{"compound": "wz-BeO with a cation-site Mg concentration of 25%", "system": "stress-free, one quasi-random Be36Mg12O48 cell", "method": "HSE06 on r2SCAN+rVV10 geometries", "remark": "this method missed its lab check", "calculated Eg (counting any defect levels) [eV]": 7.6}
{"compound": "rock salt GaN with Ca on 25% of the cation sites and Nb on 12.5% of the cation sites", "system": "stress-free, one quasi-random Ga30Ca12Nb6N48 cell", "method": "DFT (PBEsol)", "remark": "the same calculation in HSE06 missed its lab check", "calculated Eg (counting any defect levels) [eV]": 1.6}
{"compound": "layered hexagonal (held flat) AlN with As on 4.17% of the anion sites", "system": "stress-free, Al48N46As2 cell", "method": "DFT (LDA)", "remark": "the same calculation in HSE06 missed its lab check", "calculated Eg (counting any defect levels) [eV]": 2.3}
{"compound": "antipolar orthorhombic (Pbca) HfO2 with Al on 12.5% of the cation sites and compensating vacancies on 3.12% of the O sites", "system": "clamped to the polar phase's (111) plane at 0% biaxial strain, in its own lowest orientation, one quasi-random Hf28Al4O62 cell", "method": "DFT (r2SCAN)", "remark": "not checked against measurements", "calculated Eg (counting any defect levels) [eV]": 4.5}
{"compound": "tetragonal (P42/nmc) Hf0.25Zr0.75O2 with Sr on 3.12% of the cation sites and compensating vacancies on 1.56% of the O sites", "system": "stress-free, one quasi-random Zr24Hf7SrO63 cell", "method": "HSE06 on r2SCAN+rVV10 geometries", "remark": "not checked against measurements", "calculated Eg (counting any defect levels) [eV]": 5.6}
{"compound": "(Si,Ti)-codoped HfO2 in the non-polar Pbcn phase, with Si on 6.25% and Ti on 6.25% of cation sites", "system": "stress-free, one quasi-random Hf28Si2Ti2O64 cell", "method": "HSE06 on r2SCAN+rVV10 geometries", "remark": "not checked against measurements", "calculated Eg (counting any defect levels) [eV]": 5.0}
{"compound": "Hf0.75Zr0.25O2 in the polar orthorhombic phase (space group Pca2_1, No. 29) with uncompensated V_O on 6.25% of O sites", "system": "stress-free, one quasi-random Hf24Zr8O60 cell, uniform polarization reversal with oxygen crossing the cation planes, through Pbcm", "method": "HSE06 on r2SCAN+rVV10 geometries", "calculated Eg (at the transition state) [eV]": 2.0}
{"compound": "(Sr, Zr)-codoped AlN in the rocksalt structure (4.17% and 4.17% of cation sites, respectively)", "system": "stress-free, one quasi-random Al44Sr2Zr2N48 cell", "method": "HSE06 on r2SCAN+rVV10 geometries", "remark": "this method missed its lab check", "calculated Eg (counting any defect levels) [eV]": 3.7}
{"compound": "(Y,Mo)-codoped HfO2 in the non-polar Pbcn phase, with Y on 6.25% and Mo on 3.12% of cation sites", "system": "stress-free, one quasi-random Hf29Y2MoO64 cell", "method": "HSE06 on r2SCAN+rVV10 geometries", "remark": "not checked against measurements", "calculated Eg (counting any defect levels) [eV]": 3.7}
{"compound": "antipolar orthorhombic (Pbca) HfO2 with Sr on 6.25% of the cation sites and compensating vacancies on 3.12% of the O sites", "system": "clamped to the polar phase's (111) plane at 0% biaxial strain, in its own lowest orientation, one quasi-random Hf30Sr2O62 cell", "method": "HSE06 on r2SCAN+rVV10 geometries", "remark": "not checked against measurements", "calculated Eg (counting any defect levels) [eV]": 5.8}
{"compound": "polar orthorhombic (Pca21) Hf0.5Zr0.5O2 with Y on 3.12% of the cation sites and H on 1.56% of the anion sites", "system": "stress-free, one quasi-random Zr16Hf15YO63H cell, uniform polarization reversal with oxygen crossing the cation planes, through Pbcm", "method": "HSE06 on r2SCAN+rVV10 geometries", "calculated Eg (at the transition state) [eV]": 5.7}
{"compound": "perovskite SrZrO3 with 1 Ga for Zr and 1 F for O in 8 formula units", "system": "lowest arrangement found, stress-free, space group P1", "method": "DD-PBE0 on r2SCAN+rVV10 geometries", "remark": "not checked against measurements", "calculated Eg [eV]": 5.8}
{"compound": "monoclinic P21/c Hf0.5Zr0.5O2 co-doped with Y (9.38%) and V (9.38%) on the cation sublattice", "system": "stress-free, one quasi-random Hf13Zr13Y3V3O64 cell", "method": "HSE06 on r2SCAN+rVV10 geometries", "remark": "not checked against measurements", "calculated Eg (counting any defect levels) [eV]": 3.4}
{"compound": "layered hexagonal (held flat) AlN with B on 16.7% of the cation sites and Lu on 16.7% of the cation sites", "system": "stress-free, one quasi-random Al32B8Lu8N48 cell", "method": "r2SCAN+rVV10", "remark": "the same calculation in HSE06 missed its lab check", "calculated Eg (counting any defect levels) [eV]": 2.7}
{"compound": "layered hexagonal (held flat) GaN with Mg on 8.33% of the cation sites and Zr on 8.33% of the cation sites", "system": "clamped to the wurtzite phase's (0001) plane at +2% biaxial strain, one quasi-random Ga40Mg4Zr4N48 cell", "method": "DFT (LDA)", "remark": "the same calculation in HSE06 missed its lab check", "calculated Eg (counting any defect levels) [eV]": 1.6}
{"compound": "wurtzite GaN with Be on 4.17% of the cation sites and Si on 4.17% of the cation sites", "system": "stress-free, one quasi-random Ga44Be2Si2N48 cell", "method": "hybrid DFT (HSE06)", "remark": "this method missed its lab check", "calculated Eg (counting any defect levels) [eV]": 3.3}
{"compound": "antipolar Pbca phase of ZrO2 with Ho substituted on 6.25% of the cation sites and 1.56% of the O sites vacant for charge compensation", "system": "stress-free, one quasi-random Zr30Ho2O63 cell", "method": "r2SCAN+rVV10", "remark": "not checked against measurements; 4f levels left out", "calculated Eg (counting any defect levels) [eV]": 3.8}
{"compound": "wurtzite AlN with Zn on 16.7% of the cation sites and Zr on 16.7% of the cation sites", "system": "(0001) film at +2% biaxial strain, one quasi-random Al32Zn8Zr8N48 cell, uniform polarization reversal through the layered hexagonal structure", "method": "HSE06 on r2SCAN+rVV10 geometries", "calculated Eg (at the transition state) [eV]": 1.7}
{"compound": "tetragonal P42/nmc HfO2 co-doped with La on 3.12% of cation sites and H on 1.56% of anion sites", "system": "stress-free, one quasi-random Hf31LaO63H cell", "method": "DFT (r2SCAN)", "remark": "not checked against measurements", "calculated Eg (counting any defect levels) [eV]": 5.0}
{"compound": "two-layer GaS in parallel orientation (lower layer AbbA, upper layer BccB)", "system": "at +2% biaxial strain, sites lettered from the bottom, anions in capitals", "method": "DFT (LDA)", "remark": "not checked against measurements", "calculated Eg [eV]": 1.8}
{"compound": "(Ca, Si)-codoped Al0.67Sc0.33N in the rocksalt structure (2.08% and 2.08% of cation sites, respectively)", "system": "stress-free, one quasi-random Al30Sc16SiCaN48 cell", "method": "DFT (LDA)", "remark": "the same calculation in HSE06 missed its lab check", "calculated Eg (counting any defect levels) [eV]": 1.0}
{"compound": "sphalerite-structure GaN:(Sr,Ge) with 25 at.% Sr and 25 at.% Ge relative to all cations", "system": "stress-free, one quasi-random Ga24Sr12Ge12N48 cell", "method": "DFT (r2SCAN)", "remark": "the same calculation in HSE06 missed its lab check", "calculated Eg (counting any defect levels) [eV]": 0.4}
{"compound": "Pca2₁ Hf0.5Zr0.5O2 with 3.12% Sc on cation sites and 1.56% F on anion sites", "system": "stress-free, one quasi-random Zr16Hf15ScO63F cell", "method": "hybrid DFT (HSE06)", "remark": "not checked against measurements", "calculated Eg (counting any defect levels) [eV]": 5.7}
{"compound": "polar orthorhombic (Pca21) Hf0.5Zr0.5O2 with Ba on 6.25% of the cation sites and Nb on 12.5% of the cation sites", "system": "stress-free, one quasi-random Hf13Zr13Nb4Ba2O64 cell", "method": "r2SCAN+rVV10", "remark": "not checked against measurements", "calculated Eg (counting any defect levels) [eV]": 2.9}